Calculated properties

Task: estimate the HSE06 result for Cu on B's site in zinc-blende BP (space group F-43m) (with the pure elements as reservoirs) (remark: not checked against measurements).
Answer: defect formation energy at mid-gap 3.65 eV, most stable charge state with the Fermi level at midgap -1 e, formation energy at the VBM for charge state +1 3.60 eV, formation energy at the VBM for charge state 0 3.88 eV, formation energy at the VBM for charge state -1 4.64 eV and formation energy at the VBM for charge state -2 6.16 eV